{"compound": "Pd4PtIn", "space_group": "Cmmm, No. 65", "method": "r2SCAN", "reflectance at 450 nm [%]": 58, "reflectance at 550 nm [%]": 63, "reflectance at 633 nm [%]": 67, "reflectance at 650 nm [%]": 67}
{"compound": "ZrRh2In2", "space_group": "P-3m1, No. 164", "method": "r2SCAN", "ρλ figure of merit along the worst transport axis [×10⁻¹⁶ Ω m²]": 15.0}
{"compound": "LiBiGe3Te5", "space_group": "R3m, No. 160", "method": "r²SCAN+rVV10 shifted to the HSE06 gap", "calculated onset energy in excess of the band gap Eg [eV]": 0.10, "lowest photon energy with direct absorption coefficient α_dir ≥ 10 μm⁻¹ [eV]": 1.39, "direct optical absorption coefficient α at λ = 589 nm [per μm]": 100, "photovoltaic efficiency limit of a 0.5 μm film from direct optical transitions [%]": 29.6}
{"compound": "Sr2RhPt3Zn4", "space_group": "P-4m2, No. 115", "method": "r2SCAN", "mean Bader basin volume V_Bader of Sr [Å^3]": 17.9, "mean Bader basin volume V_Bader of Rh [Å^3]": 21.0, "mean Bader basin volume V_Bader of Pt [Å^3]": 26.4, "mean Bader basin volume V_Bader of Zn [Å^3]": 14.2}
{"compound": "Na5ErMo4O16", "space_group": "I41/a, No. 88", "method": "r2SCAN", "average net Bader charge per Na atom [e]": 0.90, "average net Bader charge per Er atom [e]": 2.30, "average net Bader charge per Mo atom [e]": 2.73, "average net Bader charge per O atom [e]": -1.11}
{"compound": "La2Co5AlB2", "space_group": "P4/mbm", "method": "r2SCAN", "volume [A^3/atom]": 13.4}
{"compound": "TlSrVS4", "space_group": "P21/m, No. 11", "method": "r²SCAN+rVV10", "shear modulus [GPa]": 9.4, "modulus of elasticity in tension [GPa]": 25.2, "Poisson coefficient": 0.33, "crystal density [g cm⁻³]": 4.31, "bulk modulus [GPa]": 24.4, "universal anisotropy index A^U": 2.8}
{"compound": "monoclinic FeNbO4", "space_group": "P2/c", "method": "GW (G0W0 from r²SCAN)", "calculated min. direct gap [eV]": 2.99, "calculated band-gap energy (incl. SOC) [eV]": 2.97, "spectral weight of the quasiparticle peak at the VBM": 0.70, "quasiparticle weight at the conduction band minimum": 0.65, "experiment": "optical gap 2.04 eV (monoclinic, powder, diffuse reflectance)"}
{"compound": "MnCoRh2", "space_group": "P4/mmm, No. 123", "method": "r2SCAN", "elastic constant C11 [GPa]": 323, "elastic constant C12 [GPa]": 104, "elastic constant C13 [GPa]": 148, "elastic constant C33 [GPa]": 279, "elastic constant C44 [GPa]": 121, "elastic constant C66 [GPa]": 60.7}
{"compound": "SrAuBi2", "space_group": "Cmcm, No. 63", "method": "r²SCAN+rVV10", "mean Bader basin volume V_Bader of Sr [Å^3]": 21.3, "mean Bader basin volume V_Bader of Au [Å^3]": 30.0, "mean Bader basin volume V_Bader of Bi [Å^3]": 34.7}
{"compound": "EuMgCdAs2", "space_group": "P3m1, No. 156", "method": "r2SCAN", "volume [A^3/atom]": 24.6}
{"compound": "HfNiPt", "space_group": "P4/nmm, No. 129", "method": "r2SCAN", "shear modulus [GPa]": 62.5, "modulus of elasticity in tension [GPa]": 170, "Poisson coefficient": 0.36, "crystal density [g cm⁻³]": 14.9, "bulk modulus [GPa]": 198, "universal anisotropy index A^U": 1.1}